At the r2SCAN + Boltzmann transport with a constant mean free path level, Zr5Sb3As (P63/mcm) (relaxed using the r2SCAN functional) (remark: not checked against measurements) shows an orbital magnetoresistance with the field perpendicular to the current (three-axis average, field × mean free path = 100 T nm) of 4.9 %, an orbital magnetoresistance with the field perpendicular to the current (three-axis average, field × mean free path = 1000 T nm) of 96 %, a relative resistivity change from orbital motion in a longitudinal magnetic field, averaged over three axes at Bℓ = 100 T nm of 3.0 % and a relative resistivity change from orbital motion in a longitudinal magnetic field, averaged over three axes at Bℓ = 1000 T nm of 35 %.

At the r2SCAN + Boltzmann transport with a constant mean free path level, Rh2BaP2 (I4/mmm) (relaxed using the r2SCAN functional) (remark: not checked against measurements) shows an orbital magnetoresistance with the field perpendicular to the current (three-axis average, field × mean free path = 100 T nm) of 0.93 %, an orbital magnetoresistance with the field perpendicular to the current (three-axis average, field × mean free path = 1000 T nm) of 32 %, a relative resistivity change from orbital motion in a longitudinal magnetic field, averaged over three axes at Bℓ = 100 T nm of 0.38 % and a relative resistivity change from orbital motion in a longitudinal magnetic field, averaged over three axes at Bℓ = 1000 T nm of 12 %.

At the r2SCAN + spin-orbit coupling + Boltzmann transport with a constant mean free path level, Rh5Si3 (Pbam) (structure optimized with r2SCAN, axes chosen so that b > a > c) (remark: not checked against measurements) shows an orbital magnetoresistance with the field perpendicular to the current (three-axis average, field × mean free path = 100 T nm) of 2.5 %, an orbital magnetoresistance with the field perpendicular to the current (three-axis average, field × mean free path = 1000 T nm) of 67 %, a relative resistivity change from orbital motion in a longitudinal magnetic field, averaged over three axes at Bℓ = 100 T nm of 0.98 % and a relative resistivity change from orbital motion in a longitudinal magnetic field, averaged over three axes at Bℓ = 1000 T nm of 20 %.

At the r2SCAN + Boltzmann transport with a constant mean free path level, β-Bi2Rh (r2SCAN-relaxed structure, a < b < c) (remark: not checked against measurements; without dispersion, so weakly bound layers or chains may lie too far apart) shows an orbital magnetoresistance with the field perpendicular to the current (three-axis average, field × mean free path = 100 T nm) of 6.0 %, an orbital magnetoresistance with the field perpendicular to the current (three-axis average, field × mean free path = 1000 T nm) of 140 %, a relative resistivity change from orbital motion in a longitudinal magnetic field, averaged over three axes at Bℓ = 100 T nm of 2.8 % and a relative resistivity change from orbital motion in a longitudinal magnetic field, averaged over three axes at Bℓ = 1000 T nm of 42 %.

At the r2SCAN + Boltzmann transport with a constant mean free path level, IrMg3 (P63cm) (relaxed using the r2SCAN functional) (remark: not checked against measurements) shows an orbital magnetoresistance with the field perpendicular to the current (three-axis average, field × mean free path = 100 T nm) of 8.4 %, an orbital magnetoresistance with the field perpendicular to the current (three-axis average, field × mean free path = 1000 T nm) of 110 %, a relative resistivity change from orbital motion in a longitudinal magnetic field, averaged over three axes at Bℓ = 100 T nm of 3.3 % and a relative resistivity change from orbital motion in a longitudinal magnetic field, averaged over three axes at Bℓ = 1000 T nm of 33 %.

According to PBEsol + Boltzmann transport with a constant mean free path, Pd5La (P6/mmm) (relaxed using the r2SCAN functional) (remark: not checked against measurements) has an orbital magnetoresistance with the field perpendicular to the current (three-axis average, field × mean free path = 100 T nm) of 3.9 %, an orbital magnetoresistance with the field perpendicular to the current (three-axis average, field × mean free path = 1000 T nm) of 68 %, a relative resistivity change from orbital motion in a longitudinal magnetic field, averaged over three axes at Bℓ = 100 T nm of 1.9 % and a relative resistivity change from orbital motion in a longitudinal magnetic field, averaged over three axes at Bℓ = 1000 T nm of 25 %.

At the r2SCAN + Boltzmann transport with a constant mean free path level, BiBa2Sb2 (Immm) (r2SCAN-relaxed structure, a < b < c) (remark: not checked against measurements; without dispersion, so weakly bound layers or chains may lie too far apart) shows an orbital magnetoresistance with the field perpendicular to the current (three-axis average, field × mean free path = 100 T nm) of 2.2 %, an orbital magnetoresistance with the field perpendicular to the current (three-axis average, field × mean free path = 1000 T nm) of 49 %, a relative resistivity change from orbital motion in a longitudinal magnetic field, averaged over three axes at Bℓ = 100 T nm of 1.2 % and a relative resistivity change from orbital motion in a longitudinal magnetic field, averaged over three axes at Bℓ = 1000 T nm of 28 %.

At the r2SCAN + Boltzmann transport with a constant mean free path level, Laves phase CsBi2 (Fd-3m) (r2SCAN structure) (remark: not checked against measurements; without dispersion, so weakly bound layers or chains may lie too far apart) shows an orbital magnetoresistance with the field perpendicular to the current (three-axis average, field × mean free path = 100 T nm) of 3.6 %, an orbital magnetoresistance with the field perpendicular to the current (three-axis average, field × mean free path = 1000 T nm) of 76 %, a relative resistivity change from orbital motion in a longitudinal magnetic field, averaged over three axes at Bℓ = 100 T nm of 2.5 % and a relative resistivity change from orbital motion in a longitudinal magnetic field, averaged over three axes at Bℓ = 1000 T nm of 48 %.

According to HSE06 + Boltzmann transport with a constant mean free path, RhTiSi (Pnma) (DFT-r2SCAN optimised structure, b0 < a0 < c0) (remark: not checked against measurements) has an orbital magnetoresistance with the field perpendicular to the current (three-axis average, field × mean free path = 100 T nm) of 1.3 %, an orbital magnetoresistance with the field perpendicular to the current (three-axis average, field × mean free path = 1000 T nm) of 32 %, a relative resistivity change from orbital motion in a longitudinal magnetic field, averaged over three axes at Bℓ = 100 T nm of 0.71 % and a relative resistivity change from orbital motion in a longitudinal magnetic field, averaged over three axes at Bℓ = 1000 T nm of 16 %.

At the r2SCAN + Boltzmann transport with a constant mean free path level, Pd5InAs (P4/mmm) (r2SCAN structure) (remark: not checked against measurements) shows an orbital magnetoresistance with the field perpendicular to the current (three-axis average, field × mean free path = 100 T nm) of 1.4 %, an orbital magnetoresistance with the field perpendicular to the current (three-axis average, field × mean free path = 1000 T nm) of 42 %, a relative resistivity change from orbital motion in a longitudinal magnetic field, averaged over three axes at Bℓ = 100 T nm of 0.28 % and a relative resistivity change from orbital motion in a longitudinal magnetic field, averaged over three axes at Bℓ = 1000 T nm of 10 %.

According to PBEsol + Boltzmann transport with a constant mean free path, half-Heusler SnInLi (F-43m) (relaxed using the r2SCAN functional) (remark: not checked against measurements) has an orbital magnetoresistance with the field perpendicular to the current (three-axis average, field × mean free path = 100 T nm) of 4.9 %, an orbital magnetoresistance with the field perpendicular to the current (three-axis average, field × mean free path = 1000 T nm) of 200 %, a relative resistivity change from orbital motion in a longitudinal magnetic field, averaged over three axes at Bℓ = 100 T nm of 4.3 % and a relative resistivity change from orbital motion in a longitudinal magnetic field, averaged over three axes at Bℓ = 1000 T nm of 110 %.

At the r2SCAN + spin-orbit coupling + Boltzmann transport with a constant mean free path level, InNa2 (C2221) (relaxed using the r2SCAN functional, a the shortest axis and b the longest) (remark: not checked against measurements; its Fermi surface is small, so slight doping could change this greatly) shows an orbital magnetoresistance with the field perpendicular to the current (three-axis average, field × mean free path = 100 T nm) of 4.3 %, an orbital magnetoresistance with the field perpendicular to the current (three-axis average, field × mean free path = 1000 T nm) of 200 %, a relative resistivity change from orbital motion in a longitudinal magnetic field, averaged over three axes at Bℓ = 100 T nm of 0.63 % and a relative resistivity change from orbital motion in a longitudinal magnetic field, averaged over three axes at Bℓ = 1000 T nm of 6.0 %.

At the HSE06 + Boltzmann transport with a constant mean free path level, CaPb (P4/mmm) (r2SCAN structure) (remark: not checked against measurements; the lattice has imaginary phonons at 295 K in one or more functionals) shows an orbital magnetoresistance with the field perpendicular to the current (three-axis average, field × mean free path = 100 T nm) of 1.3 %, an orbital magnetoresistance with the field perpendicular to the current (three-axis average, field × mean free path = 1000 T nm) of 29 %, a relative resistivity change from orbital motion in a longitudinal magnetic field, averaged over three axes at Bℓ = 100 T nm of 0.38 % and a relative resistivity change from orbital motion in a longitudinal magnetic field, averaged over three axes at Bℓ = 1000 T nm of 9.4 %.

According to LAK + Boltzmann transport with a constant mean free path, WP2 (C2/m) (relaxed using the r2SCAN functional, b the shortest axis and a the longest) (remark: not checked against measurements) has an orbital magnetoresistance with the field perpendicular to the current (three-axis average, field × mean free path = 100 T nm) of 1.1 %, an orbital magnetoresistance with the field perpendicular to the current (three-axis average, field × mean free path = 1000 T nm) of 49 %, a relative resistivity change from orbital motion in a longitudinal magnetic field, averaged over three axes at Bℓ = 100 T nm of 0.46 % and a relative resistivity change from orbital motion in a longitudinal magnetic field, averaged over three axes at Bℓ = 1000 T nm of 14 %.

According to LAK + Boltzmann transport with a constant mean free path, CuLuSb2 (P4/nmm) (relaxed using the r2SCAN functional) (remark: not checked against measurements) has an orbital magnetoresistance with the field perpendicular to the current (three-axis average, field × mean free path = 100 T nm) of 3.0 %, an orbital magnetoresistance with the field perpendicular to the current (three-axis average, field × mean free path = 1000 T nm) of 62 %, a relative resistivity change from orbital motion in a longitudinal magnetic field, averaged over three axes at Bℓ = 100 T nm of 2.0 % and a relative resistivity change from orbital motion in a longitudinal magnetic field, averaged over three axes at Bℓ = 1000 T nm of 30 %.

At the LAK + Boltzmann transport with a constant mean free path level, Cu8Cs3Se6 (C2/m) (relaxed using the r2SCAN functional, b the shortest axis and a the longest) (remark: not checked against measurements) shows an orbital magnetoresistance with the field perpendicular to the current (three-axis average, field × mean free path = 100 T nm) of 2.8 %, an orbital magnetoresistance with the field perpendicular to the current (three-axis average, field × mean free path = 1000 T nm) of 64 %, a relative resistivity change from orbital motion in a longitudinal magnetic field, averaged over three axes at Bℓ = 100 T nm of 2.7 % and a relative resistivity change from orbital motion in a longitudinal magnetic field, averaged over three axes at Bℓ = 1000 T nm of 50 %.

According to HSE06 + Boltzmann transport with a constant mean free path, shandite Tl2Rh3S2 (relaxed using the r2SCAN functional) (remark: not checked against measurements) has an orbital magnetoresistance with the field perpendicular to the current (three-axis average, field × mean free path = 100 T nm) of 0.42 %, an orbital magnetoresistance with the field perpendicular to the current (three-axis average, field × mean free path = 1000 T nm) of 16 %, a relative resistivity change from orbital motion in a longitudinal magnetic field, averaged over three axes at Bℓ = 100 T nm of 0.40 % and a relative resistivity change from orbital motion in a longitudinal magnetic field, averaged over three axes at Bℓ = 1000 T nm of 13 %.

At the r2SCAN + Boltzmann transport with a constant mean free path level, BaAl2Si2 (Pnma) (r2SCAN structure, axes b < a < c) (remark: not checked against measurements; its Fermi surface is small, so slight doping could change this greatly) shows an orbital magnetoresistance with the field perpendicular to the current (three-axis average, field × mean free path = 100 T nm) of 3.7 %, an orbital magnetoresistance with the field perpendicular to the current (three-axis average, field × mean free path = 1000 T nm) of 200 %, a relative resistivity change from orbital motion in a longitudinal magnetic field, averaged over three axes at Bℓ = 100 T nm of 0.72 % and a relative resistivity change from orbital motion in a longitudinal magnetic field, averaged over three axes at Bℓ = 1000 T nm of 9.5 %.

According to HSE06 + Boltzmann transport with a constant mean free path, In4Rb (I4/mmm) (relaxed using the r2SCAN functional) (remark: not checked against measurements) has an orbital magnetoresistance with the field perpendicular to the current (three-axis average, field × mean free path = 100 T nm) of 3.4 %, an orbital magnetoresistance with the field perpendicular to the current (three-axis average, field × mean free path = 1000 T nm) of 87 %, a relative resistivity change from orbital motion in a longitudinal magnetic field, averaged over three axes at Bℓ = 100 T nm of 1.3 % and a relative resistivity change from orbital motion in a longitudinal magnetic field, averaged over three axes at Bℓ = 1000 T nm of 19 %.

At the PBEsol + Boltzmann transport with a constant mean free path level, Ni12CaB6 (R-3m) (relaxed using the r2SCAN functional) (remark: not checked against measurements) shows an orbital magnetoresistance with the field perpendicular to the current (three-axis average, field × mean free path = 100 T nm) of 2.3 %, an orbital magnetoresistance with the field perpendicular to the current (three-axis average, field × mean free path = 1000 T nm) of 47 %, a relative resistivity change from orbital motion in a longitudinal magnetic field, averaged over three axes at Bℓ = 100 T nm of 1.1 % and a relative resistivity change from orbital motion in a longitudinal magnetic field, averaged over three axes at Bℓ = 1000 T nm of 23 %.

At the r2SCAN + spin-orbit coupling + Boltzmann transport with a constant mean free path level, YCI (C2/m) (DFT-r2SCAN optimised structure, b0 < a0 < c0) (remark: not checked against measurements; without dispersion, so weakly bound layers or chains may lie too far apart) shows an orbital magnetoresistance with the field perpendicular to the current (three-axis average, field × mean free path = 100 T nm) of 1.7 %, an orbital magnetoresistance with the field perpendicular to the current (three-axis average, field × mean free path = 1000 T nm) of 57 %, a relative resistivity change from orbital motion in a longitudinal magnetic field, averaged over three axes at Bℓ = 100 T nm of 1.1 % and a relative resistivity change from orbital motion in a longitudinal magnetic field, averaged over three axes at Bℓ = 1000 T nm of 25 %.

According to r2SCAN + Boltzmann transport with a constant mean free path, Ni2LaGe2 (I4/mmm) (relaxed using the r2SCAN functional) (remark: not checked against measurements) has an orbital magnetoresistance with the field perpendicular to the current (three-axis average, field × mean free path = 100 T nm) of 0.96 %, an orbital magnetoresistance with the field perpendicular to the current (three-axis average, field × mean free path = 1000 T nm) of 21 %, a relative resistivity change from orbital motion in a longitudinal magnetic field, averaged over three axes at Bℓ = 100 T nm of 0.34 % and a relative resistivity change from orbital motion in a longitudinal magnetic field, averaged over three axes at Bℓ = 1000 T nm of 7.3 %.

At the LAK + Boltzmann transport with a constant mean free path level, β-Cu4Ti (DFT-r2SCAN optimised structure, b0 < a0 < c0) (remark: not checked against measurements) shows an orbital magnetoresistance with the field perpendicular to the current (three-axis average, field × mean free path = 100 T nm) of 2.0 %, an orbital magnetoresistance with the field perpendicular to the current (three-axis average, field × mean free path = 1000 T nm) of 47 %, a relative resistivity change from orbital motion in a longitudinal magnetic field, averaged over three axes at Bℓ = 100 T nm of 1.1 % and a relative resistivity change from orbital motion in a longitudinal magnetic field, averaged over three axes at Bℓ = 1000 T nm of 21 %.

At the r2SCAN + spin-orbit coupling + Boltzmann transport with a constant mean free path level, SnPd2Lu (Fm-3m) (relaxed using the r2SCAN functional) (remark: not checked against measurements) shows an orbital magnetoresistance with the field perpendicular to the current (three-axis average, field × mean free path = 100 T nm) of 1.1 %, an orbital magnetoresistance with the field perpendicular to the current (three-axis average, field × mean free path = 1000 T nm) of 35 %, a relative resistivity change from orbital motion in a longitudinal magnetic field, averaged over three axes at Bℓ = 100 T nm of 0.84 % and a relative resistivity change from orbital motion in a longitudinal magnetic field, averaged over three axes at Bℓ = 1000 T nm of 23 %.

At the PBEsol + Boltzmann transport with a constant mean free path level, SnNi3 (P63/mmc) (relaxed using the r2SCAN functional) (remark: not checked against measurements) shows an orbital magnetoresistance with the field perpendicular to the current (three-axis average, field × mean free path = 100 T nm) of 1.2 %, an orbital magnetoresistance with the field perpendicular to the current (three-axis average, field × mean free path = 1000 T nm) of 32 %, a relative resistivity change from orbital motion in a longitudinal magnetic field, averaged over three axes at Bℓ = 100 T nm of 0.63 % and a relative resistivity change from orbital motion in a longitudinal magnetic field, averaged over three axes at Bℓ = 1000 T nm of 14 %.

At the PBEsol + Boltzmann transport with a constant mean free path level, LuB12 (Fm-3m) (relaxed using the r2SCAN functional) (remark: not checked against measurements) shows an orbital magnetoresistance with the field perpendicular to the current (three-axis average, field × mean free path = 100 T nm) of 0.33 %, an orbital magnetoresistance with the field perpendicular to the current (three-axis average, field × mean free path = 1000 T nm) of 14 %, a relative resistivity change from orbital motion in a longitudinal magnetic field, averaged over three axes at Bℓ = 100 T nm of 0.15 % and a relative resistivity change from orbital motion in a longitudinal magnetic field, averaged over three axes at Bℓ = 1000 T nm of 5.2 %.

According to PBEsol + Boltzmann transport with a constant mean free path, 6R-CaSi2 (R-3m) (relaxed using the r2SCAN functional) (remark: not checked against measurements) has an orbital magnetoresistance with the field perpendicular to the current (three-axis average, field × mean free path = 100 T nm) of 0.47 %, an orbital magnetoresistance with the field perpendicular to the current (three-axis average, field × mean free path = 1000 T nm) of 25 %, a relative resistivity change from orbital motion in a longitudinal magnetic field, averaged over three axes at Bℓ = 100 T nm of 0.13 % and a relative resistivity change from orbital motion in a longitudinal magnetic field, averaged over three axes at Bℓ = 1000 T nm of 3.8 %.

According to r2SCAN + Boltzmann transport with a constant mean free path, CaGe2 (P63mc) (r2SCAN structure) (remark: not checked against measurements) has an orbital magnetoresistance with the field perpendicular to the current (three-axis average, field × mean free path = 100 T nm) of 2.3 %, an orbital magnetoresistance with the field perpendicular to the current (three-axis average, field × mean free path = 1000 T nm) of 120 %, a relative resistivity change from orbital motion in a longitudinal magnetic field, averaged over three axes at Bℓ = 100 T nm of 0.69 % and a relative resistivity change from orbital motion in a longitudinal magnetic field, averaged over three axes at Bℓ = 1000 T nm of 16 %.

At the r2SCAN + Boltzmann transport with a constant mean free path level, CsCl-type HgMg (relaxed using the r2SCAN functional) (remark: not checked against measurements) shows an orbital magnetoresistance with the field perpendicular to the current (three-axis average, field × mean free path = 100 T nm) of 1.5 %, an orbital magnetoresistance with the field perpendicular to the current (three-axis average, field × mean free path = 1000 T nm) of 34 %, a relative resistivity change from orbital motion in a longitudinal magnetic field, averaged over three axes at Bℓ = 100 T nm of 0.81 % and a relative resistivity change from orbital motion in a longitudinal magnetic field, averaged over three axes at Bℓ = 1000 T nm of 20 %.

According to r2SCAN + spin-orbit coupling + Boltzmann transport with a constant mean free path, MAX-phase V2GeC (relaxed using the r2SCAN functional) (remark: not checked against measurements) has an orbital magnetoresistance with the field perpendicular to the current (three-axis average, field × mean free path = 100 T nm) of 1.5 %, an orbital magnetoresistance with the field perpendicular to the current (three-axis average, field × mean free path = 1000 T nm) of 42 %, a relative resistivity change from orbital motion in a longitudinal magnetic field, averaged over three axes at Bℓ = 100 T nm of 0.20 % and a relative resistivity change from orbital motion in a longitudinal magnetic field, averaged over three axes at Bℓ = 1000 T nm of 5.2 %.

At the r2SCAN + spin-orbit coupling + Boltzmann transport with a constant mean free path level, RhBaGe3 (I4mm) (relaxed using the r2SCAN functional) (remark: not checked against measurements) shows an orbital magnetoresistance with the field perpendicular to the current (three-axis average, field × mean free path = 100 T nm) of 1.1 %, an orbital magnetoresistance with the field perpendicular to the current (three-axis average, field × mean free path = 1000 T nm) of 28 %, a relative resistivity change from orbital motion in a longitudinal magnetic field, averaged over three axes at Bℓ = 100 T nm of 0.47 % and a relative resistivity change from orbital motion in a longitudinal magnetic field, averaged over three axes at Bℓ = 1000 T nm of 12 %.

According to r2SCAN + Boltzmann transport with a constant mean free path, Pd3Be (Cmcm) (r2SCAN structure, axes a < c < b) (remark: not checked against measurements) has an orbital magnetoresistance with the field perpendicular to the current (three-axis average, field × mean free path = 100 T nm) of 1.5 %, an orbital magnetoresistance with the field perpendicular to the current (three-axis average, field × mean free path = 1000 T nm) of 34 %, a relative resistivity change from orbital motion in a longitudinal magnetic field, averaged over three axes at Bℓ = 100 T nm of 0.80 % and a relative resistivity change from orbital motion in a longitudinal magnetic field, averaged over three axes at Bℓ = 1000 T nm of 16 %.